Calculated properties

crystal & symmetry & case & theory & remark & result \\
\hline
HfZrO4 & Pc & Pd migration by the interstitial mechanism, an ordered alloy, path: the lowest for long-range travel along one line, charge 0 & r²SCAN & a rival form or path lies close; not checked against measurements & migration volume (positive if pressure raises the barrier) 4.2 Å³; slope of the migration barrier with tensile biaxial strain in the (001) plane -173 meV/%; slope of the migration barrier with tensile strain under uniaxial stress along [100] -72 meV/% \\
MgO & Fm$\bar{3}$m, No. 225 & $\mathrm{H_{i}}$ migration, path: the lowest for long-range travel, charge +1 & r²SCAN & a rival form or path lies close; not checked against measurements & migration volume (positive if pressure raises the barrier) -0.5 Å³; slope of the migration barrier with tensile biaxial strain in the (001) plane (minimum over orientations) -24 meV/%; slope of the migration barrier with tensile biaxial strain in the (001) plane (maximum over orientations) 22 meV/%; slope of the migration barrier with tensile strain under uniaxial stress along [110] (minimum over orientations) -83 meV/%; slope of the migration barrier with tensile strain under uniaxial stress along [110] (maximum over orientations) 61 meV/% \\
baddeleyite-type HfO$_2$ & - & $\mathrm{Co_{i}}$ migration, path: the lowest for long-range travel along one line, charge +2 & HSE & a change of spin could lower the barrier; a rival form or path lies close; not checked against measurements & migration volume (positive if pressure raises the barrier) 6.2 Å³ \\
4H-SiC & P63mc & Ca migration by the interstitial mechanism, path: the lowest for long-range travel within one plane, charge +2 & GGA-PBEsol & a rival form or path lies close; not checked against measurements & migration volume (positive if pressure raises the barrier) 4.8 Å³; slope of the migration barrier with tensile biaxial strain in the (001) plane 37 meV/%; slope of the migration barrier with tensile strain under uniaxial stress along [100] (minimum over orientations) 10 meV/%; slope of the migration barrier with tensile strain under uniaxial stress along [100] (maximum over orientations) 16 meV/% \\
Cu & Fm-3m & Ti migration by the vacancy mechanism, path: the lowest for long-range travel, on Cu's site, paired with a vacancy of Cu & GGA-PBEsol & a rival form or path lies close; this method missed its lab check & migration volume (positive if pressure raises the barrier) 1.8 Å³; slope of the migration barrier with tensile biaxial strain in the (111) plane (minimum over orientations) -30 meV/%; slope of the migration barrier with tensile biaxial strain in the (111) plane (maximum over orientations) -19 meV/%; slope of the migration barrier with tensile strain under uniaxial stress along [100] (minimum over orientations) -67 meV/%; slope of the migration barrier with tensile strain under uniaxial stress along [100] (maximum over orientations) 41 meV/% \\
fcc Ir & Fm$\bar{3}$m, No. 225 & $\mathrm{V_{Ir}}$-mediated $\mathrm{Si_{Ir}}$ diffusion, path: the lowest for long-range travel & GGA-PBEsol & this method missed its lab check & migration volume (positive if pressure raises the barrier) 2.6 Å³; slope of the migration barrier with tensile biaxial strain in the (111) plane (minimum over orientations) -156 meV/%; slope of the migration barrier with tensile biaxial strain in the (111) plane (maximum over orientations) -5 meV/%; slope of the migration barrier with tensile strain under uniaxial stress along [100] (minimum over orientations) -110 meV/%; slope of the migration barrier with tensile strain under uniaxial stress along [100] (maximum over orientations) 13 meV/% \\
bixbyite In$_2$O$_3$ & - & $\mathrm{V_{In}}$-mediated $\mathrm{La_{In}}$ diffusion, path: the lowest for long-range travel, charge -3 & HSE & a rival form or path lies close; not checked against measurements & migration volume (positive if pressure raises the barrier) 4.1 Å³; slope of the migration barrier with tensile biaxial strain in the (001) plane (minimum over orientations) -158 meV/%; slope of the migration barrier with tensile biaxial strain in the (001) plane (maximum over orientations) 61 meV/%; slope of the migration barrier with tensile strain under uniaxial stress along [110] (minimum over orientations) -82 meV/%; slope of the migration barrier with tensile strain under uniaxial stress along [110] (maximum over orientations) 58 meV/% \\
fcc Au & - & $\mathrm{V_{Au}}$-mediated $\mathrm{Mn_{Au}}$ diffusion, path: the lowest for long-range travel & GGA-PBEsol & a rival form or path lies close; this method missed its lab check & migration volume (positive if pressure raises the barrier) 3.3 Å³; slope of the migration barrier with tensile biaxial strain in the (111) plane (minimum over orientations) -27 meV/%; slope of the migration barrier with tensile biaxial strain in the (111) plane (maximum over orientations) -18 meV/%; slope of the migration barrier with tensile strain under uniaxial stress along [100] (minimum over orientations) -51 meV/%; slope of the migration barrier with tensile strain under uniaxial stress along [100] (maximum over orientations) 21 meV/% \\
CuAu-I ordered GaInAs$_2$ & P$\bar{4}$m2, No. 115 & $\mathrm{C_{i}}$ migration, an ordered alloy, path: the lowest for long-range travel within one plane, charge +2 & HSE & a rival form or path lies close; not checked against measurements & migration volume (positive if pressure raises the barrier) 4.0 Å³; slope of the migration barrier with tensile biaxial strain in the (001) plane 18 meV/%; slope of the migration barrier with tensile strain under uniaxial stress along [100] of the tetragonal cell (minimum over orientations) -38 meV/%; slope of the migration barrier with tensile strain under uniaxial stress along [100] of the tetragonal cell (maximum over orientations) 56 meV/% \\
alpha-Al$_2$O$_3$ & - & $\mathrm{P_{i}}$ migration, path: the lowest for long-range travel, charge -1 & GGA-PBEsol & a rival form or path lies close; not checked against measurements & migration volume (positive if pressure raises the barrier) 6.1 Å³; slope of the migration barrier with tensile biaxial strain in the (001) plane 49 meV/%; slope of the migration barrier with tensile strain under uniaxial stress along [100] (minimum over orientations) -24 meV/%; slope of the migration barrier with tensile strain under uniaxial stress along [100] (maximum over orientations) 42 meV/% \\
Al & Fm$\bar{3}$m, No. 225 & $\mathrm{O_{i}}$ migration, path: the lowest for long-range travel & GGA-PBEsol & this method missed its lab check & migration volume (positive if pressure raises the barrier) 2.1 Å³; slope of the migration barrier with tensile biaxial strain in the (111) plane (minimum over orientations) -18 meV/%; slope of the migration barrier with tensile biaxial strain in the (111) plane (maximum over orientations) -6 meV/%; slope of the migration barrier with tensile strain under uniaxial stress along [100] (minimum over orientations) -19 meV/%; slope of the migration barrier with tensile strain under uniaxial stress along [100] (maximum over orientations) 28 meV/% \\
C & Fd-3m & H migration by the interstitial mechanism, path: the lowest for long-range travel, charge +1 & r²SCAN & this method missed its lab check & migration volume (positive if pressure raises the barrier) -1.1 Å³; slope of the migration barrier with tensile biaxial strain in the (001) plane 56 meV/%; slope of the migration barrier with tensile strain under uniaxial stress along [110] (minimum over orientations) 4 meV/%; slope of the migration barrier with tensile strain under uniaxial stress along [110] (maximum over orientations) 52 meV/% \\
zinc-blende InP & - & $\mathrm{V_{In}}$-mediated $\mathrm{B_{In}}$ diffusion, path: the lowest for long-range travel, charge -3 & HSE & the same calculation in r2SCAN missed its lab check & migration volume (positive if pressure raises the barrier) 18.2 Å³; slope of the migration barrier with tensile biaxial strain in the (001) plane (minimum over orientations) -95 meV/%; slope of the migration barrier with tensile biaxial strain in the (001) plane (maximum over orientations) -48 meV/%; slope of the migration barrier with tensile strain under uniaxial stress along [110] (minimum over orientations) -76 meV/%; slope of the migration barrier with tensile strain under uniaxial stress along [110] (maximum over orientations) 20 meV/% \\
bcc Nb & - & $\mathrm{N_{i}}$ migration, path: the lowest for long-range travel & RPBE & an unconfirmed saddle; the same calculation in PBEsol missed its lab check & migration volume (positive if pressure raises the barrier) 2.7 Å³; slope of the migration barrier with tensile biaxial strain in the (110) plane (minimum over orientations) -33 meV/%; slope of the migration barrier with tensile biaxial strain in the (110) plane (maximum over orientations) 23 meV/%; slope of the migration barrier with tensile strain under uniaxial stress along [100] (minimum over orientations) -29 meV/%; slope of the migration barrier with tensile strain under uniaxial stress along [100] (maximum over orientations) 33 meV/% \\
Mo & Im$\bar{3}$m, No. 229 & $\mathrm{V_{Mo}}$-mediated $\mathrm{Cr_{Mo}}$ diffusion, path: the lowest for long-range travel & GGA-PBEsol & a rival form or path lies close; this method missed its lab check & migration volume (positive if pressure raises the barrier) 0.0 Å³; slope of the migration barrier with tensile biaxial strain in the (110) plane (minimum over orientations) -47 meV/%; slope of the migration barrier with tensile biaxial strain in the (110) plane (maximum over orientations) 46 meV/%; slope of the migration barrier with tensile strain under uniaxial stress along [100] (minimum over orientations) -1 meV/%; slope of the migration barrier with tensile strain under uniaxial stress along [100] (maximum over orientations) 0 meV/% \\
alpha-W & - & $\mathrm{V_{W}}$-mediated $\mathrm{Ru_{W}}$ diffusion, path: the lowest for long-range travel & RPBE & the same calculation in PBEsol missed its lab check & migration volume (positive if pressure raises the barrier) 0.5 Å³; slope of the migration barrier with tensile biaxial strain in the (110) plane (minimum over orientations) -80 meV/%; slope of the migration barrier with tensile biaxial strain in the (110) plane (maximum over orientations) 35 meV/%; slope of the migration barrier with tensile strain under uniaxial stress along [100] (minimum over orientations) -20 meV/%; slope of the migration barrier with tensile strain under uniaxial stress along [100] (maximum over orientations) 4 meV/% \\
MnP-type NiSi & - & $\mathrm{V_{Si}}$-mediated $\mathrm{P_{Si}}$ diffusion, path: the lowest for long-range travel & GGA-PBEsol & a rival form or path lies close; not checked against measurements & migration volume (positive if pressure raises the barrier) 5.3 Å³; slope of the migration barrier with tensile biaxial strain in the (001) plane -80 meV/%; slope of the migration barrier with tensile strain under uniaxial stress along [100] -57 meV/% \\
Ag & Fm$\bar{3}$m, No. 225 & $\mathrm{V_{Ag}}$-mediated $\mathrm{Ni_{Ag}}$ diffusion, path: the lowest for long-range travel & RPBE & a rival form or path lies close; the same calculation in PBEsol missed its lab check & migration volume (positive if pressure raises the barrier) 4.2 Å³; slope of the migration barrier with tensile biaxial strain in the (111) plane (minimum over orientations) -29 meV/%; slope of the migration barrier with tensile biaxial strain in the (111) plane (maximum over orientations) -15 meV/%; slope of the migration barrier with tensile strain under uniaxial stress along [100] (minimum over orientations) -43 meV/%; slope of the migration barrier with tensile strain under uniaxial stress along [100] (maximum over orientations) 17 meV/% \\
hexagonal La$_2$O$_3$ & P$\bar{3}$m1, No. 164 & $\mathrm{Ar_{i}}$ migration, path: the lowest for long-range travel within one plane, charge 0 & GGA-PBEsol & a rival form or path lies close; not checked against measurements & migration volume (positive if pressure raises the barrier) 26.3 Å³; slope of the migration barrier with tensile biaxial strain in the (001) plane 305 meV/%; slope of the migration barrier with tensile strain under uniaxial stress along [100] (minimum over orientations) -4 meV/%; slope of the migration barrier with tensile strain under uniaxial stress along [100] (maximum over orientations) 157 meV/% \\
wurtzite GaN & - & $\mathrm{O_{i}}$ migration, path: the lowest for long-range travel within one plane, charge 0 & HSE & a rival form or path lies close; not checked against measurements & migration volume (positive if pressure raises the barrier) -0.3 Å³; slope of the migration barrier with tensile biaxial strain in the (001) plane -127 meV/%; slope of the migration barrier with tensile strain under uniaxial stress along [100] (minimum over orientations) -56 meV/%; slope of the migration barrier with tensile strain under uniaxial stress along [100] (maximum over orientations) -18 meV/% \\
monoclinic ZrO2 & P21/c & C migration by the interstitial mechanism, path: the lowest for long-range travel along one line, charge +4 & HSE & a rival form or path lies close; not checked against measurements & migration volume (positive if pressure raises the barrier) -7.0 Å³; slope of the migration barrier with tensile biaxial strain in the (001) plane -93 meV/%; slope of the migration barrier with tensile strain under uniaxial stress along [100] 190 meV/% \\
hcp Ti & - & $\mathrm{V_{Ti}}$-mediated $\mathrm{Mo_{Ti}}$ diffusion, path: the lowest for long-range travel & RPBE & a rival form or path lies close; the same calculation in PBEsol missed its lab check & migration volume (positive if pressure raises the barrier) -1.6 Å³; slope of the migration barrier with tensile biaxial strain in the (001) plane 46 meV/%; slope of the migration barrier with tensile strain under uniaxial stress along [100] (minimum over orientations) 7 meV/%; slope of the migration barrier with tensile strain under uniaxial stress along [100] (maximum over orientations) 27 meV/% \\
bixbyite Y$_2$O$_3$ & - & $\mathrm{V_{Y}}$-mediated $\mathrm{Al_{Y}}$ diffusion, path: the lowest for long-range travel, charge -3 & HSE & a rival form or path lies close; not checked against measurements & migration volume (positive if pressure raises the barrier) 8.6 Å³; slope of the migration barrier with tensile biaxial strain in the (001) plane (minimum over orientations) -156 meV/%; slope of the migration barrier with tensile biaxial strain in the (001) plane (maximum over orientations) 56 meV/%; slope of the migration barrier with tensile strain under uniaxial stress along [110] (minimum over orientations) -91 meV/%; slope of the migration barrier with tensile strain under uniaxial stress along [110] (maximum over orientations) 137 meV/% \\
wurtzite ZnO & P6$_3$mc, No. 186 & $\mathrm{V_{O}}$-mediated $\mathrm{F_{O}}$ diffusion, path: the lowest for long-range travel within one plane, charge +1 & r²SCAN & a rival form or path lies close; not checked against measurements & migration volume (positive if pressure raises the barrier) 12.0 Å³; slope of the migration barrier with tensile biaxial strain in the (001) plane -72 meV/%; slope of the migration barrier with tensile strain under uniaxial stress along [100] (minimum over orientations) -33 meV/%; slope of the migration barrier with tensile strain under uniaxial stress along [100] (maximum over orientations) -5 meV/% \\
Ta & Im$\bar{3}$m, No. 229 & $\mathrm{C_{i}}$ migration, path: the lowest for long-range travel & GGA-PBEsol & this method missed its lab check & migration volume (positive if pressure raises the barrier) 1.0 Å³; slope of the migration barrier with tensile biaxial strain in the (110) plane (minimum over orientations) -40 meV/%; slope of the migration barrier with tensile biaxial strain in the (110) plane (maximum over orientations) 45 meV/%; slope of the migration barrier with tensile strain under uniaxial stress along [100] (minimum over orientations) -41 meV/%; slope of the migration barrier with tensile strain under uniaxial stress along [100] (maximum over orientations) 73 meV/% \\
rhombohedral LaAlO3 & R-3c & Cu migration by the interstitial mechanism, path: the lowest for long-range travel, charge +1 & r²SCAN & rough, as the host's stress is far from linear; a rival form or path lies close; an unconfirmed saddle; not checked against measurements & migration volume (positive if pressure raises the barrier) 3.8 Å³; slope of the migration barrier with tensile biaxial strain in the (001) plane -42 meV/%; slope of the migration barrier with tensile strain under uniaxial stress along [100] (minimum over orientations) -42 meV/%; slope of the migration barrier with tensile strain under uniaxial stress along [100] (maximum over orientations) 48 meV/% \\
monoclinic Ga$_2$O$_3$ & - & $\mathrm{V_{O}}$-mediated $\mathrm{N_{O}}$ diffusion, path: the lowest for long-range travel along one line, charge -1 & GGA-PBEsol & a rival form or path lies close; not checked against measurements & migration volume (positive if pressure raises the barrier) 4.1 Å³; slope of the migration barrier with tensile biaxial strain in the (001) plane -71 meV/%; slope of the migration barrier with tensile strain under uniaxial stress along [100] 59 meV/% \\
w-AlN & - & $\mathrm{V_{Al}}$-mediated $\mathrm{Ge_{Al}}$ diffusion, path: the lowest for long-range travel within one plane, charge -2 & r²SCAN & a rival form or path lies close; not checked against measurements & migration volume (positive if pressure raises the barrier) -1.4 Å³; slope of the migration barrier with tensile biaxial strain in the (001) plane 83 meV/%; slope of the migration barrier with tensile strain under uniaxial stress along [100] (minimum over orientations) -27 meV/%; slope of the migration barrier with tensile strain under uniaxial stress along [100] (maximum over orientations) 142 meV/% \\
β-Si$_3$N$_4$ & P6$_3$/m, No. 176 & $\mathrm{O_{i}}$ migration, path: the lowest for long-range travel along one line, charge -2 & GGA-PBEsol & a rival form or path lies close; not checked against measurements & migration volume (positive if pressure raises the barrier) -2.1 Å³; slope of the migration barrier with tensile biaxial strain in the (001) plane 99 meV/%; slope of the migration barrier with tensile strain under uniaxial stress along [100] (minimum over orientations) -24 meV/%; slope of the migration barrier with tensile strain under uniaxial stress along [100] (maximum over orientations) 60 meV/% \\
diamond-cubic Ge & Fd$\bar{3}$m, No. 227 & $\mathrm{Sb_{i}}$ migration, path: the lowest for long-range travel, charge +1 & r²SCAN & a rival form or path lies close; this method missed its lab check & migration volume (positive if pressure raises the barrier) 3.5 Å³; slope of the migration barrier with tensile biaxial strain in the (001) plane (minimum over orientations) -90 meV/%; slope of the migration barrier with tensile biaxial strain in the (001) plane (maximum over orientations) 15 meV/%; slope of the migration barrier with tensile strain under uniaxial stress along [110] (minimum over orientations) -102 meV/%; slope of the migration barrier with tensile strain under uniaxial stress along [110] (maximum over orientations) 50 meV/% \\
hafnon (HfSiO$_4$) & - & $\mathrm{C_{i}}$ migration, path: the lowest for long-range travel along one line, charge -2 & GGA-PBEsol & a rival form or path lies close; not checked against measurements & migration volume (positive if pressure raises the barrier) -7.9 Å³; slope of the migration barrier with tensile biaxial strain in the (001) plane 261 meV/%; slope of the migration barrier with tensile strain under uniaxial stress along [100] (minimum over orientations) 57 meV/%; slope of the migration barrier with tensile strain under uniaxial stress along [100] (maximum over orientations) 188 meV/% \\
cubic GaSb & - & $\mathrm{H_{i}}$ migration, path: the lowest for long-range travel, charge +1 & GGA-PBEsol & a rival form or path lies close; not checked against measurements & migration volume (positive if pressure raises the barrier) -6.3 Å³; slope of the migration barrier with tensile biaxial strain in the (001) plane (minimum over orientations) -4 meV/%; slope of the migration barrier with tensile biaxial strain in the (001) plane (maximum over orientations) 32 meV/%; slope of the migration barrier with tensile strain under uniaxial stress along [110] (minimum over orientations) -8 meV/%; slope of the migration barrier with tensile strain under uniaxial stress along [110] (maximum over orientations) 15 meV/% \\